formula & symmetry & system & method & remark & surface energy σ [J/m²] & experiment \\
\hline
zinc-blende ZnS & #216 & (110)-oriented surface, t_film = 3.9 Å & DFT (r2SCAN) & - & 0.44 & - \\
silica (SiO₂) & #155 & (101̄0)-oriented surface, t_film = 4.6 Å & MACE-MPA-0 (machine-learned potential) & - & 1.06 & SiO2 (quartz, P3121): surface energy 1.03 J/m² ((10-10) face) \\
FeB-type hafnium monosilicide & #62 & (100)-oriented surface, t_film = 10.4 Å & optB88-vdW & - & 2.63 & - \\
AlIn₂P₂As & #156 & (112̄0)-oriented surface, t_film = 8.3 Å & DFT (LDA) & doubtful: it includes the strain energy of another functional's geometry & 0.76 & - \\
zinc tin nitride (ZnSnN₂) & #187 & (112̄0)-oriented surface, t_film = 7.3 Å & PBE+D3 & doubtful: it includes the strain energy of another functional's geometry & 1.11 & - \\
GaAlInAs₃ & #20 & (110)-oriented surface, t_film = 5.5 Å & DFT (PBEsol) & - & 0.95 & - \\
ordered Sc₀.₈In₀.₂N & #12 & (100)-oriented surface, t_film = 13.8 Å & DFT (PBEsol) & - & 3.32 & - \\
Si₂CN₄ & #41 & (100)-oriented surface, t_film = 5.5 Å & PBE+D3 & doubtful: it includes the strain energy of another functional's geometry & 1.34 & - \\
Sr2PbO4-type cadmium stannate & - & (010)-oriented surface, t_film = 10.0 Å & SevenNet-l3i5 (machine-learned potential) & - & 0.76 & - \\
Sr₂F₃Cl & #160 & (112̄0)-oriented surface, t_film = 6.3 Å & PET-MAD-S 1.6 (machine-learned potential) & - & 0.58 & - \\
fluorite-type Al2Cu & Fm-3m & (110) surface, 12.2 Å film & DFT (PBEsol) & - & 1.43 & - \\
Ag₂Au & #164 & (101̄1)-oriented surface, t_film = 12.0 Å & DFT (PBE) & - & 0.71 & - \\
Cr₂Ti₃N₅ & #12 & (100)-oriented surface, t_film = 8.4 Å & DFT (PBEsol) & - & 2.61 & - \\
PdCoSi₂ & #4 & (001)-oriented surface, t_film = 9.2 Å & DFT (LDA) & doubtful: it includes the strain energy of another functional's geometry & 1.80 & - \\
ordered W₀.₅Mo₀.₅ & #65 & (100)-oriented surface, t_film = 11.0 Å & DFT (PBE) & doubtful: it includes the strain energy of another functional's geometry & 3.63 & - \\
YbSi & #63 & (001)-oriented surface, t_film = 11.5 Å & r2SCAN+rVV10 & doubtful: it includes the strain energy of another functional's geometry & 1.10 & - \\